Calculated properties

chlorine-passivated Si(100)-2×1 surface with a single Cl on every dimer atom, Al atom (in C2H6Al; bonded to 2 C, and to Cl of the surface) of reacted AlMe3 (split into C2H6AlCl (with Cl from the slab, with no bond to the surface) and CH3 (on Si)), coverage 0.85 per nm²; HSE06 ΔSCF on r2SCAN+rVV10 geometries (remark: its lab check passed, but had no case like this; its calibration, in a metal, may not carry over; other products may be lower); BE(Al 2p3/2) relative to E_vac of the surface prior to adsorption (single-line experimental calibration) 79.33 eV
clean (110)-oriented RuAl surface, surface Al atom (bonded to 6 Ru and 3 Al, and to O of the adsorbate; level with the adsorbate-free surface's top heavy atom) beside reacted HCOOH (split into CHO2 (on Al and Ru) and H (on Ru)), coverage 1.00 per nm²; RPBE ΔSCF on r2SCAN+rVV10 geometries (remark: its lab check passed, but had no case like this; its calibration, in a metal, may not carry over; other products may be lower); Al 2p3/2 binding energy (referenced to the Fermi level, calibrated to one measured line) 72.40 eV
hydroxylated α-Al2O3(0001), with 15.3 bridging OH per nm², surface Al atom (bonded to 5 O; 1.4 Å below the adsorbate-free surface's top heavy atom) beside intact adsorbed MoF6, coverage 0.73 per nm²; r2SCAN ΔSCF on r2SCAN+rVV10 geometries (remark: its lab check passed, but had no case like this; its calibration, in a metal, may not carry over; a bond of the surface opens); BE(Al 2p3/2) relative to E_vac of the surface prior to adsorption (single-line experimental calibration) 77.99 eV
clean (10-10)-oriented AlN surface, surface Al atom (bonded to 3 N, and to C of the adsorbate; 0.1 Å above the adsorbate-free surface's top heavy atom) beside intact adsorbed GaMe3, coverage 1.08 per nm²; r2SCAN ΔSCF on r2SCAN+rVV10 geometries (remark: its lab check passed, but had no case like this; partly dissociated, with a bond stretched by over 18%; its calibration, in a metal, may not carry over; at best metastable, as a reacted form is lower); BE(Al 2p3/2) relative to E_vac of the surface prior to adsorption (single-line experimental calibration) 77.56 eV
amorphous SiO2 surface with OH at an areal density of 4.1 nm⁻², Al atom (bonded to 3 N, and to O of the surface) of intact adsorbed Al(NMe2)3, coverage 0.69 per nm²; PBEsol ΔSCF on r2SCAN+rVV10 geometries (remark: its lab check passed, but had no case like this; one small patch, and a learned potential made the glass; the surface is metastable, as it has a lower form; its calibration, in a metal, may not carry over; at best metastable, as a reacted form is lower); BE(Al 2p3/2) relative to E_vac of the surface prior to adsorption (single-line experimental calibration) 79.20 eV
clean (110)-oriented NiAl surface, surface Al atom (bonded to 6 Ni and 4 Al, and to N of the adsorbate; 0.1 Å above the adsorbate-free surface's top heavy atom) beside intact adsorbed N2O, coverage 1.08 per nm²; r2SCAN ΔSCF on r2SCAN+rVV10 geometries (remark: its lab check passed, but had no case like this; its calibration, in a metal, may not carry over; at best metastable, as a reacted form is lower); Al 2p3/2 binding energy (referenced to the Fermi level, calibrated to one measured line) 72.68 eV